Calculated properties

Formula; Space group; System; Functional; Result
Bi2In2Se5; P-3m1; -; r2SCAN+rVV10; "ratio of the two largest principal plasma energies (smaller/larger) 1; planar-surface αs 53 %; daylight transmittance at a film thickness of 10 nm 21 %; quasi-static Q_LSPR (−ε1/ε2) at 1550 nm 0.00; spectral reflectance at 1550 nm 47 %; polarization contrast in reflectance at 1550 nm 4 points"
ordered Mg0.4Hg0.2Zn0.4Se; Cmc21; temperature: 600, bands: hse06, carriers: holes, doping: 19; strained cells' levels (r2SCAN, without spin-orbit coupling); valence-band deformation potential 1.2 eV
ilmenite-type NaNbO3; R-3; -; GGA-PBEsol; "rigidity modulus 40 GPa; Young modulus 103 GPa"
Sn2Y; Cmmm; (010)-oriented surface; r²SCAN; work function Φ 4.39 eV